At the DFT (PBEsol) level, tetragonal MnFeCo (#107) shows a bulk modulus K of 154 GPa.

At the EAM (force field) level, the (100) monoclinic CoNiCu surface (#12) (film thickness 12.2 Å) shows a γ_surf of 1.92 J m-2.

According to SevenNet-0 (machine-learned potential), a neutral Nb-site vacancy (V(Nb)) in trigonal NbMo₂ (#164) (supercell of 27 atoms, under molybdenum-rich conditions) has an E_f of 2.25 eV.

At the r2SCAN meta-GGA level, the (11-20) hexagonal HfMoN₂ surface (#187) (film thickness 6.0 Å) shows a D(E) averaged from about 0.2 eV below to about 0.2 eV above E_F of 0.842 states/eV per atom.

At the DFT (PBE) level, cubic rubidium cadmium fluoride (#221) shows a polycrystalline P-wave velocity of 4.290 km/s, a polycrystalline shear wave velocity of 2.216 km/s and a Debye temperature derived from elastic moduli of 280.6 K. When RbCdF3 (Pm-3m) is measured, the longitudinal speed of sound is 4.387 km/s (perovskite (cubic), 298 K, Hill average from single-crystal constants, ultrasonic pulse), the transverse speed of sound is 2.274 km/s (cubic perovskite, 298 K, Hill average of single-crystal elastic constants, ultrasonic pulse) and the Debye temperature is 294.5 K (perovskite (cubic), 298 K, from elastic constants, from room-temperature elastic constants, Hill average).

At the PBE+D3(BJ) level, a 2D sheet of monoclinic BiSbTe₃ (#11) (2 monolayers) shows an IP of 4.79 eV.

At the DFT (PBE) level, a neutral Cu-site vacancy (V(Cu)) in tetragonal Mo₂Ag₂Cu (#107) (25-atom supercell) shows an average outward displacement of the defect's nearest neighbors of -0.022 angstrom and a largest displacement of a host atom of 0.074 angstrom.

According to PET-OMat-S (machine-learned potential), a sheet of BiVC2 (P3m1) (1 layer) (remark: doubtful: it includes the strain energy of another functional's geometry) has a formation energy of 0.81 eV/atom.

According to r2SCAN meta-GGA, tetragonal GdErV₂O₈ (#119) has a net magnetization of 0.83 Bohr magnetons per atom.

According to r2SCAN meta-GGA, the (010) orthorhombic Ga₃PAs₂ surface (#44) (film thickness 5.9 Å) has an average nearest-neighbour interatomic distance of 2.392 angstrom, a separation of the film's two opposite outermost atomic planes of 4.425 angstrom and a shortest nearest-neighbor distance of 2.368 angstrom.

According to DFT (PBEsol), the (010) orthorhombic ordered Ta₀.₅Nb₀.₅As surface (#44) (film thickness 3.4 Å) has an average nearest-neighbour interatomic distance of 2.504 angstrom, a separation of the film's two opposite outermost atomic planes of 4.947 angstrom and a shortest nearest-neighbor distance of 2.461 angstrom.

According to r2SCAN+rVV10, a neutral Sn-site vacancy (V(Sn)) (site 2 of 2) in trigonal ordered Sn₀.₂₅Ge₀.₇₅ (#156) (32-atom supercell) (remark: doubtful) has a D(E) averaged from about 0.4 eV below to about 0.4 eV above E_F of 0.219 states/eV per atom.

According to DFT (PBE), a (001) film of AuCuFe2Bi2 (about 8 Å thick, with Sb for the outermost Bi) has an average nearest-neighbour interatomic distance of 2.700 angstrom, a separation of the outermost nuclei along the surface normal of 4.725 angstrom and a nearest-neighbour separation between a substitutional atom and the host film of 2.786 angstrom.

According to DFT (PBE), monoclinic SrHfZn₂Cd₂Sb₄ (#10) (remark: doubtful: it includes the strain energy of another functional's geometry) has a formation energy of -0.19 eV/atom.

At the DFT (PBEsol) level, the (0001) hexagonal sodium antimonide surface (#194) (film thickness 4.8 Å) (remark: doubtful: it includes the strain energy of another functional's geometry) shows a γ_surf of 0.30 J m-2.

At the DFT-LDA level, a neutral C-site vacancy (V(C)) (next to 6 Ti) in orthorhombic HfTi₃C₂N₂ (#25) (relative to the pure elements, supercell of 32 atoms) (remark: doubtful: it includes the strain energy of another functional's geometry) shows an E_f of 1.38 eV.